Calculated properties

With r2SCAN+rVV10, we obtain for a free-standing (001) slab of polar orthorhombic (Pca21) Hf₀.₅Zr₀.₅O₂ with 6 cation layers (polar axis c, Hf and Zr in alternate planes, 1×2 cell, with 2 × (OH⁻ added on the positive face and H⁺ added on the negative face), doped with 1 Ta for Hf and 1 N for O per 53 Å² cell, dopants in the middle layers) (remark: not checked against measurements) a layer-resolved mean bond-vector change on doping, cation layer 1 from the positive polar surface of 0.01 Å, a layer-resolved mean bond-vector change on doping, cation layer 2 from the positive polar surface of 0.02 Å, a layer-resolved mean bond-vector change on doping, cation layer 3 from the positive polar surface of 0.04 Å, a layer-resolved mean bond-vector change on doping, cation layer 4 from the positive polar surface of 0.09 Å, a layer-resolved mean bond-vector change on doping, cation layer 5 from the positive polar surface of 0.06 Å and a layer-resolved mean bond-vector change on doping, cation layer 6 from the positive polar surface of 0.04 Å.

Calculations on Sb on Si's site next to interstitial Si in diamond cubic Si (space group Fd-3m) (net spin 0 μB at charge +1 and 1 μB at charge 0, in a metastable form at charge +1) with DD-r2SCAN (remark: it has rearranged away from the named sites) yield a ΔQ in the one-dimensional configuration coordinate diagram (+1/0) of 1.31 amu^½ Å and a max. atomic displacement, +1/0 of 0.09 Å.

With r2SCAN on r2SCAN+rVV10 geometries, we obtain for a surface Hf atom (bonded to 6 O and H; 2.0 Å below the adsorbate-free surface's top heavy atom) beside the adsorbed product of the step O-H* + SiH3(NiPr2) → O-SiH3* + HNiPr2 on hydroxylated m-HfO₂(1̄11) with 2.3 terminal OH, 2.3 bridging OH and 2.3 H₂O per nm² (0.76 nm⁻² coverage) (remark: the product may have lower forms) a Q_Bader of Hf (ground state) of 2.64 e and a Bader charge of Hf with the core hole (hole charge included) of 2.77 e.

With CCSD(T)//ωB97X-D3(BJ), we obtain for the gas-phase dissociative ionization e⁻ + ZnCl2(OMe2) → ZnCl2 + Me2O⁺ + 2 e⁻ (remark: not checked against measurements) a thermochemical threshold at 0 K of 10.74 eV.

With ωB97M-V/C-PCM//B3LYP-D4, we obtain for acid attack by aqueous H₃O⁺ on the silicon nitride model cluster SiF₃-NHSi(OH)₃ with hydrolysis of its Si–N bond (3 additional explicit H₂O, etchant at 1 mol L⁻¹, associative reaction path) (remark: this method missed its lab check) a ΔG(INT3, adduct) vs. separated reactants at 25 °C of 25.8 kJ/mol, a Gibbs free energy change at 25 °C on going from the separated reactants to transition state 4 (breaking of the Si-N bond) of 37.7 kJ/mol and a relative Gibbs energy of the post-reaction complex (25 °C, separated reactants as zero) of -30.9 kJ/mol.

With r2SCAN meta-GGA, we obtain for an O atom (bonded to 2 In and 1 Ga; 3.15 Å from the defect) at interstitial H (charge -1; as H on metal; nearest metals In at 1.8 Å, In at 2.0 Å, Ga at 2.7 Å, Ga at 2.9 Å and Ga at 3.0 Å) in amorphous In-Ga oxide (In:Ga = 1:2) (remark: such values missed their lab check; a learned potential made the glass; usually not the lowest form at this charge) a NQCC C_Q for ¹⁷O of 5.11 MHz and a η (EFG) of 0.03.

With HISS, we obtain for a near-interface Si dangling bond with three C back-bonds at SiO₂/4H-SiC(112̄0) (0.8 Å into the 4H-SiC from interface 1, total charge 0, reaction: Si-H + H′2 → Si-H′ + HH′) (remark: one path at one site in one model; an end point may not be fully relaxed; the same calculation in HSE06 missed its lab check) a forward energy barrier of 2.78 eV.

With rev-vdW-DF2, we obtain for adsorbed (CH₃)₃CNH₂ on Ir(111) with preadsorbed CO at 7.8 per nm² (periodic surface cell of 1.03 square nanometres) (remark: the layer rearranges into a higher form than its reference, and a lower one may exist) a shortest N–Ir bond length between adsorbate and surface of 2.20 Å, a d_max(C-C) within the adsorbate of 1.54 Å and an internal C-N bond length of the adsorbate of 1.51 Å.

With ωB97M-V//PBE0-D3(BJ), we obtain for the gas-phase reaction AlMe2(NiPr2) → AlHMe2 + iPrN=CMe2 (remark: not checked against measurements) a free energy change ΔG for the reaction at 700 K, 1 bar of 16 kJ/mol.

With r2SCAN meta-GGA, we obtain for the point defect Cr_{Zn} in sphalerite ZnSe (N↑ − N↓ equivalent to 4 μB at q = 0 and 5 μB at q = -1) (remark: this method missed its lab check) a (0/-1) defect level above the top of the valence band of 1.69 eV and a (0/-1) defect level below the bottom of the conduction band of 0.18 eV. Experimentally, ZnSe (F-43m) has a defect level above the valence band of 2.26 eV (for Cr, acceptor (-/0), substitutional on cation site) and a defect level above the valence band of 2.24 eV (for Cr, single acceptor (0/-), optical value).

With detailed balance with unit sticking on rev-vdW-DF2, we obtain for CH₃ on Rh(100) (remark: this method missed its lab check on binding energies) a log10(k_des/s⁻¹) at 200 °C of -6.4, a log10(k_des/s⁻¹) at 300 °C of -2.5 and a log10(k_des/s⁻¹) at 400 °C of 0.2.

Calculations on the band of the rock of CH3 bonded to three Ru (the lower in wavenumber of 2 such; one mode per cell) at the reacting site after the step OMe* → O* + CH3* (earlier: OMe is adsorbed alone) on clean (0001) surface of ruthenium (slab model with a cell area of 1.0 nm²) with DFT (PBEsol) (remark: not checked against measurements; the product may have lower forms) yield an infrared intensity per cell for polarization perpendicular to the surface of 0.0 km/mol.